MoIr5 (Cmmm) by r2SCAN => asymmetry parameter η of the Mo EFG tensor 0.30
Mg6AuAl2 (P-62m) by r2SCAN => EFG V_zz (Au) 13.3 ×10²¹ V/m², asymmetry parameter η of the Au EFG tensor 0.00, absolute value of eQV_zz/h at the gold nucleus 176 MHz, highest Au NQR frequency 88.0 MHz
olivine-type Mg2SiS4 (Pnma), electrons by r²SCAN + spin-orbit coupling => highest power factor normalised by the relaxation time at room temperature 5.7 ×10¹⁰ W/(m K² s)
Li6VCl8 (Fm-3m) by r²SCAN + spin-orbit coupling => MAE/V -0.0034 MJ/m³, magneto-crystalline anisotropy energy E_MCA -0.0057 meV per magnetic atom
Ca4Nb2O9 (P2_1/c), Ti(Nb), 4e (0.33, 0.51, 0.16), under optimal growth conditions for forming this defect by r²SCAN with HSE06 band edges => formation energy with the Fermi level at midgap 0.29 eV
PdAuBi2 (P-3m1), 197Au Mössbauer spectrum by r2SCAN => nuclear quadrupole splitting of Au -1.88 mm/s, EFG V_zz (Au) -17.7 ×10²¹ V/m², asymmetry parameter η of the Au EFG tensor 0.00
zinc disulfate (P-1), at 300 kelvin by r2SCAN => median free path of the heat carriers 11 nm, median τ_ph (heat carriers) 4.3 ps
Cr2NiPd9 (P4/mmm) by r²SCAN + spin-orbit coupling => m_orb(Cr) for M ∥ c 0.021 μB, Cr orbital moment for magnetization along the a axis 0.022 μB
Ba4Te3 (R-3m) by r²SCAN+rVV10 => Drude plasma frequency 1.05 eV, v_F,rms 2.85 ×10⁵ m/s, electrical resistivity times electron MFP 130 ×10⁻¹⁶ Ω m², min. plasma freq. 0.29 eV, largest intraband plasma frequency 1.27 eV, resistivity scaling figure of merit ρλ for the best axis 89.4 ×10⁻¹⁶ Ω m²
TiAl (110) (P4/mmm) deposited on InSb (100) (F-43m) by r²SCAN+rVV10 with HSE06 band edges (remark: this method failed a lab check: a barrier's change between two metals on one substrate) => Schottky barrier Φ_n 0.04 eV, Schottky barrier Φ_p 0.02 eV
glassy Ga30As5S65 (at.%) by r²SCAN with HSE06's shift => theoretical Tauc gap energy E_T 2.428 eV
SrMg2Au2 (I4/mmm), 197Au Mössbauer spectrum by r2SCAN => nuclear quadrupole splitting of Au -1.80 mm/s, EFG V_zz (Au) -17.0 ×10²¹ V/m², asymmetry parameter η of the Au EFG tensor 0.00
AuSb2H4F16 (P-1) by r²SCAN+rVV10 => EFG V_zz (Au) -24.0 ×10²¹ V/m², asymmetry parameter η of the Au EFG tensor 0.17, absolute value of eQV_zz/h at the gold nucleus 318 MHz, highest Au NQR frequency 160 MHz
CoFeS2 (Aem2) by r²SCAN+rVV10 => root-mean-square displacement of Co along one axis at 0 K 0.047 Å, root-mean-square displacement of Fe along one axis at 0 K 0.046 Å, root-mean-square displacement of S along one axis at 0 K 0.052 Å
ZnV2O6 (Pbcn), Mo on V's site, in the growth that favours it most by r²SCAN with HSE06 band edges (remark: further charges may be stable) => formation energy with the Fermi level at midgap -0.66 eV
Mg3Ni8In (R3m) by r²SCAN + spin-orbit coupling => MAE/V -0.038 MJ/m³, magneto-crystalline anisotropy energy E_MCA -0.0046 meV per magnetic atom
Na2SO3 (P-3), at 300 K by r2SCAN => median τ_ph (heat carriers) 1.6 ps
V2Pd9Ag (P4/mmm) by r²SCAN + spin-orbit coupling => m_orb(V) for M ∥ c 0.007 μB, V orbital moment for magnetization along the a axis 0.013 μB
ScTiSb (I4/mmm) by r²SCAN + spin-orbit coupling => MAE/V 0.0013 MJ/m³, magneto-crystalline anisotropy energy E_MCA 0.0005 meV per magnetic atom
zinc cobaltite (Fd-3m) by r²SCAN+U => electron polaron coupling constant α 0.874, E_b (electron polaron) 60 meV, electron polaron effective mass 1.2 m_e
Y4Hf3O12 (P-1), Nb(Hf), 2i position, fractional coordinates 0.49, 0.99, 0.75 by r²SCAN with HSE06 band edges => number of unpaired electrons per defect of charge -2 1
Ba2Pt3AuSn4 (P-4m2), 197Au Mössbauer spectrum by r2SCAN => nuclear quadrupole splitting of Au 0.59 mm/s, EFG V_zz (Au) 5.60 ×10²¹ V/m², asymmetry parameter η of the Au EFG tensor 0.00
SrAuIn3 (I4mm) by r2SCAN => absolute value of eQV_zz/h at the gold nucleus 123 MHz, highest Au NQR frequency 61.6 MHz
Fe2MnGa (Immm) by r²SCAN + spin-orbit coupling => MAE/V 0.24 MJ/m³, magneto-crystalline anisotropy energy E_MCA 0.026 meV per magnetic atom, μ₀H_K 0.32 T, dimensionless magnetic hardness (κ) 0.29, theoretical maximum energy product 407 kJ/m³
PdAuBi4 (I4/mcm), 197Au Mössbauer spectrum by r²SCAN+rVV10 => nuclear quadrupole splitting of Au -0.29 mm/s, EFG V_zz (Au) -2.76 ×10²¹ V/m², asymmetry parameter η of the Au EFG tensor 0.00
melt-quenched amorphous Ni51Cu30P19 (at.%) by r2SCAN (remark: a learned potential made the glass) => modulus of elasticity 93.604 GPa
TaMnNi2 (P4/mmm) by r²SCAN + spin-orbit coupling => m_orb(Mn) for M ∥ c 0.012 μB, Mn orbital moment for magnetization along the a axis -0.004 μB
hafnium dioxide (Pbca), n-type conduction by HSE06 + spin-orbit coupling => highest power factor normalised by the relaxation time at 900 K 23 ×10¹⁰ W/(m K² s)
K2PmBiSe4 (P2/m) by HSE06 (remark: 4f levels left out) => theoretical fundamental gap including spin–orbit effects 2.01 eV, theoretical smallest direct gap including spin–orbit coupling (SOC) 2.04 eV
In2Te2S (Imm2) by r²SCAN+rVV10 and r²SCAN => polaron binding energy for holes 20 meV, polaron-renormalised hole mass 0.65 m_e
SrAgTeF (P4/nmm) by HSE06 + spin-orbit coupling => intrinsic carrier conc. (T = 900 K) 1.6e+14 per cm³
cobalt(III) fluoride (P3_121) by r²SCAN+U => effective hole mass parallel to the ab plane 14 m_e